Simulation summary

| compound | system | method | remark | spin density integrated over the atom's Voronoi cell [electrons] | p-orbital spin population in the atom's PAW sphere [electrons] | d contribution to the site's PAW-sphere spin magnetisation [electrons] |
|---|---|---|---|---|---|---|
| Si | nearest-neighbor Zn$_\text{Si}$–As$_\text{Si}$ pair, charge +1, spin 1, about C3v symmetry, nucleus: Si with 4 Si at 2.35 to 2.36 Å, 7.7 Å from the atom with the most spin, mean of 6 alike | DFT-HSE06 | the ground state is unsure; probably depends on the cell's size | 0.015 | 0.007 | 0.001 |